Computed values

DFT (r2SCAN) run on (111) L12 UIr3 surface, thickness t = 9.2 Å finished: ⟨dNN⟩ = 2.756 Å, film thickness (nucleus to nucleus) = 7.219 Å, shortest interatomic distance = 2.703 Å
DFT-PBEsol run on YB2C2 [No. 140], point defect Sr_Y, sublattice concentration 1/8 (remark: doubtful) finished: substitution energy E_sub = 1.03 eV
r²SCAN+rVV10 run on Ba2ZnO3 [No. 15], point defect Na_Ba (site 2 of 2), sublattice concentration 1/8 finished: net spin magnetization integrated over the cell = 1 μ_B, largest local spin magnetic moment μ_spin = 0.155 μ_B
rVV10 run on PtSn2Nb2S10 [No. 8], sheet, 1-layer finished: cleavage energy = 0.38 J/m^2
HISS run on (100) trirutile-type lithium hexafluorogermanate surface, thickness t = 9.2 Å finished: calculated lowest direct bandgap = 6.846 eV
PET-OMAD-S+D3(BJ) (machine-learned potential) run on AlSiS3 [No. 162] finished: B0 = 44 GPa
MS0 run on (100) SrLa2S2F4 surface [No. 139], thickness t = 4.0 Å finished: conduction band minimum below the vacuum level = 1.84 eV
WC run on Hg3ZnS2Se2 [No. 25], point defect I_S (next to 4 Hg), sublattice concentration 1/8 (remark: doubtful: it includes the strain energy of another functional's geometry) finished: substitution energy E_sub = 0.27 eV